Calculated properties

InC2O4Br3 (space group C2/m, monoclinic) / r2SCAN+rVV10 / magnetic moment 0.00 Bohr magnetons per atom
V3Cr2Al2C3 (space group R-3m, rhombohedral), nonmagnetic calculation / r²SCAN / density 5.29 g/cm^3 / cohesive energy 5.48 eV per atom / total density of states (TDOS) at EF 0.70 per eV per atom